Computed values

rhombohedral RhFe<sub>3</sub>Si<sub>4</sub> (space group R3) (double counting: fixed, bands: r2scan, kelvin: 600) was studied in r2SCAN+DMFT at 600 K with a fixed double counting, paramagnetic, where its paramagnet's gap by DMFT equals 0.0 eV, its paramagnet's largest lasting local moment along one axis by DMFT equals 0.40 μB and its largest instantaneous local moment along one axis by DMFT equals 1.62 μB.

Within DFT (r2SCAN), triclinic Li<sub>3</sub>Te<sub>2</sub> (space group P-1) is found to have a net magnetic moment of 0.0 μB/atom.

Within DFT (r2SCAN), the orthorhombic Ga<sub>2</sub>CdSb<sub>2</sub>Te(132) surface (space group Imm2) is found to have a surface energy of 0.4 J/m2.

Within hybrid DFT (HSE06), triclinic Ca<sub>2</sub>Bi<sub>2</sub>P<sub>3</sub>O<sub>12</sub>Cl (space group P1) is found to have a calculated band gap of 4.7 eV.

Within DFT (r2SCAN), hexagonal NbP (space group P-6m2) is found to have a formation energy of -1.1 eV/atom.

Within DFT (r2SCAN), BaIn$_2$Se$_5$Sr (space group P2$_1$/c) is found to have a formation energy of -1.5 eV/atom.

rhombohedral VCrO<sub>3</sub> (space group R3c) was studied in r2SCAN+DMFT at 600 K, paramagnetic, where its largest instantaneous local moment along one axis by DMFT equals 3.00 μB, its paramagnet's largest lasting local moment along one axis by DMFT equals 2.86 μB and its gap of the paramagnet by DMFT equals 1.2 eV.

monoclinic Zr<sub>3</sub>BN<sub>5</sub> (space group P2/m) was studied in DFT (r2SCAN), where its density equals 5.51 g/cm³, its energy above competing phases equals 144 meV/atom, its cohesive energy equals 6.81 eV/atom and its states at Fermi level equals 0.10 per eV per atom.

orthorhombic WZrZnO<sub>6</sub> (space group Pbcn) was studied in r2SCANh, where its formation energy equals -2.6 eV/atom.

Within DFT (r2SCAN), the monoclinic ordered PrMn<sub>2</sub>Ge<sub>0.25</sub>Si<sub>0.75</sub>C(100) surface (space group Pm) is found to have a surface energy of 1.8 J/m2.

KCaLaGd2Y2O5Cl6 (space group Cm) was studied in DFT (r2SCAN), where its net magnetic moment equals 0.0 μB/atom.

Within r2SCAN+U, monoclinic WNiSiO<sub>6</sub> (space group Cc) is found to have a largest atomic moment of 1.71 μB, a magnetisation of 0.00 T and a lead of parallel spins over the best other order of -1 meV per magnetic atom.